First-principles data

A surface Hf atom (bonded to 6 O and N, and to F of the adsorbate; 1.6 Å below the adsorbate-free surface's top heavy atom) beside intact adsorbed MoF6 on aminated monoclinic HfO2(001) (bridging NH2: 3.8 nm⁻², bridging OH: 3.8 nm⁻²) (at a coverage of 0.95/nm²) was studied in r2SCAN+rVV10 (remark: the surface is metastable, as it has a lower form; at best metastable, as a reacted form is lower), where its shortest bond length Hf-O equals 2.01 Å, its longest bond length Hf-O equals 2.31 Å, its bond length Hf-N equals 2.29 Å and its bond length Hf-F (to the adsorbate) equals 2.58 Å.